Computed values

| Compound | Symmetry | Case | Theory | Remark | Result |
|---|---|---|---|---|---|
| CoPd2Ni9 | P4/mmm | - | MS-B86bl | - | DOS near EF (about ±0.4 eV) 1.089 states/eV per atom; spin polarization around the Fermi energy -70.52 %; maximum site-projected spin moment 1.968 μB |
| Sc2CrAuC | Cmmm | spins up-up-down | WC | - | DOS near EF (about ±0.4 eV) 0.704 states/eV per atom; spin polarization around the Fermi energy -2.78 %; maximum site-projected spin moment 1.429 μB |
| NbPtS₂TeSe | P1, triclinic | P1 chemical order, 60% hetero-pairs | r²SCAN+D3(BJ) | - | DOS near EF (about ±0.4 eV) 0.468 states/eV per atom; relative energy vs. the P1 ordering with 80% heteroatomic pairs 1.146 meV per atom |
| Hf3SnSe7Te | P3m1 | - | LDA | - | DOS near EF (about ±0.4 eV) 0.198 states/eV per atom |
| In4HgTe3 | P2/c | - | HSE06 | - | DOS near EF (about ±0.4 eV) 0.275 states/eV per atom |
| V₅Ni | P6₃/mmc, hexagonal | - | r2SCAN | - | DOS near EF (about ±0.4 eV) 1.130 states/eV per atom |
| ScTi5N6 | C2/m | at 8 GPa | WC | - | DOS near EF (about ±0.4 eV) 0.370 states/eV per atom |
| BaSrCdLaTe₄ | Imma, orthorhombic | Imma chemical order, 50% hetero-pairs | HSEsol | doubtful: the average over energy may be far from the value at the Fermi level itself, and can even change the other way | DOS near EF (about ±0.4 eV) 0.408 states/eV per atom |